{"compound": "PdCu₃Au₂", "space_group": "#65", "method": "r2SCAN meta-GGA", "density of states at the Fermi level [per eV per atom]": 0.25}
{"compound": "Pt₅Sn", "space_group": "#12", "method": "r2SCAN meta-GGA", "abs. cross section per particle volume (small sphere in water, 400–700 nm) [μm²/μm³]": 16, "abs. cross section per particle volume (small sphere in water, 700–1350 nm) [μm²/μm³]": 3.5}